First-principles data

When Ca2AgAu4Sn3 [P-4m2, #115] is calculated with r²SCAN, the interband ε2 (0.5 eV) is 74, the interband ε2 (0.75 eV) is 36, the interband ε2 (1 eV) is 20, the interband ε2 (1.25 eV) is 16, the interband ε2 (1.5 eV) is 15 and the interband ε2 (2 eV) is 15.

When Mn2PdPt [I4/mmm, #139] is calculated with r²SCAN, the interband ε2 (3 eV) is 16 and the interband ε2 (5 eV) is 6.3.

When Sc2RuAl [Fm-3m] is calculated with r²SCAN, the interband ε2 (3 eV) is 16 and the interband ε2 (5 eV) is 7.8.

When BaPdGa [C2/m, #12] is calculated with r²SCAN, the interband ε2 (0.5 eV) is 42, the interband ε2 (0.75 eV) is 33, the interband ε2 (1 eV) is 27, the interband ε2 (1.25 eV) is 29, the interband ε2 (1.5 eV) is 25 and the interband ε2 (2 eV) is 11.

When Y4Ir7Ge6 [Im-3m, #229] is calculated with r²SCAN, the interband ε2 (3 eV) is 18 and the interband ε2 (5 eV) is 12.

We ran r²SCAN on Y2Ir9B6 [P6/mmm, #191] and found that its interband ε2 (3 eV) is 15 and its interband ε2 (5 eV) is 11.

When BaAg4Ge2 [Cmmm, #65] is calculated with r²SCAN, the interband ε2 (3 eV) is 8.7 and the interband ε2 (5 eV) is 5.3.

We ran r²SCAN on Nb3VMo8 [Immm] and found that its interband ε2 (3 eV) is 22 and its interband ε2 (5 eV) is 19.

We ran r²SCAN on LaNi2GeP [P4/nmm] and found that its interband ε2 (3 eV) is 11 and its interband ε2 (5 eV) is 9.3.

When Cu2HgSnTeSe3 [Cm, #8] is calculated with r2SCAN+rVV10, the interband ε2 (0.5 eV) is 5.4, the interband ε2 (0.75 eV) is 5.6, the interband ε2 (1 eV) is 6.7, the interband ε2 (1.25 eV) is 9.3, the interband ε2 (1.5 eV) is 10 and the interband ε2 (2 eV) is 6.4.

We ran r²SCAN on SrCoNi2 [R-3m] and found that its interband ε2 (3 eV) is 11 and its interband ε2 (5 eV) is 4.1.

When SbTe2 [Cmce, #64] is calculated with r2SCAN+rVV10, the interband ε2 (0.5 eV) is 36, the interband ε2 (0.75 eV) is 23, the interband ε2 (1 eV) is 18, the interband ε2 (1.25 eV) is 20, the interband ε2 (1.5 eV) is 28 and the interband ε2 (2 eV) is 25.

We ran r²SCAN on Au5Zn2 [C2/c, #15] and found that its interband ε2 (3 eV) is 6.8 and its interband ε2 (5 eV) is 4.6.

We ran r²SCAN on HfCu7Al5 [Imm2, #44] and found that its interband ε2 (3 eV) is 14 and its interband ε2 (5 eV) is 8.4.

When NpNi2Si2 [I4/mmm, #139] is calculated with r²SCAN, the interband ε2 (3 eV) is 11 and the interband ε2 (5 eV) is 9.4.

When SnBi [I-4m2, #119] is calculated with r2SCAN+rVV10, the interband ε2 (3 eV) is 4.7 and the interband ε2 (5 eV) is 4.2.

When SrLaPd2 [P21/m] is calculated with r²SCAN, the interband ε2 (3 eV) is 12 and the interband ε2 (5 eV) is 5.3.

We ran r²SCAN on CaZnSi [P63/mmc] and found that its interband ε2 (0.5 eV) is 1.2, its interband ε2 (0.75 eV) is 0.07, its interband ε2 (1 eV) is 0.19, its interband ε2 (1.25 eV) is 30, its interband ε2 (1.5 eV) is 24 and its interband ε2 (2 eV) is 28.

When CaAu2Zn3 [C2/m] is calculated with r²SCAN, the interband ε2 (0.5 eV) is 130, the interband ε2 (0.75 eV) is 85, the interband ε2 (1 eV) is 53, the interband ε2 (1.25 eV) is 34, the interband ε2 (1.5 eV) is 23 and the interband ε2 (2 eV) is 12.

When TaVB [Pnma, #62] is calculated with r²SCAN, the interband ε2 (3 eV) is 15 and the interband ε2 (5 eV) is 12.

When Ti2MnPtC [P4/mmm] is calculated with r²SCAN, the interband ε2 (3 eV) is 19 and the interband ε2 (5 eV) is 12.

When Mn2RhN [R-3m] is calculated with r²SCAN, the interband ε2 (3 eV) is 15 and the interband ε2 (5 eV) is 7.1.

We ran r²SCAN on Sc4InGeC2 [P-6m2, #187] and found that its interband ε2 (3 eV) is 8.5 and its interband ε2 (5 eV) is 7.6.

When LaNi2Al10 [Cmcm] is calculated with r²SCAN, the interband ε2 (0.5 eV) is 147, the interband ε2 (0.75 eV) is 81, the interband ε2 (1 eV) is 60, the interband ε2 (1.25 eV) is 46, the interband ε2 (1.5 eV) is 38 and the interband ε2 (2 eV) is 28.